DFT results

Compound & Case & Theory & Si(central)–Si(leaving) Wiberg index & Charge of the central Si in Knizia's intrinsic atomic orbital scheme [e] & Intrinsic atomic orbital (IAO) charge of the departing silicon [e] \\
\hline
second transition state in the aqueous cleavage of the Si-Si bond of SiH3-SiH3 (a cluster model of silicon) by OH⁻ & 4 further explicit waters, etchant at 1 mol/L, associative path; at this point: Si-Si breaks & ωB97M-V/SMD//B3LYP-D4 & 0.35 & 0.88 & -0.19 \\